compound  system  theory  mean Si–O_ligand bond distance [angstrom]  d_avg(Si=O) [angstrom]  mean bond length ⟨Si–OH⟩ [angstrom]  count of donated hydrogen bonds to outer-sphere water  number of hydrogen bonds accepted from outer-sphere water molecules
aqueous [SiO(H2SiO4)(OH)2]²⁻  tetrahedral, singlet, ligand bound by 1 O, protonated at O ×2; ligand, in any protonation state: silicate  B3LYP-D4/C-PCM with 12 explicit outer waters  1.639  1.588  1.663  4  9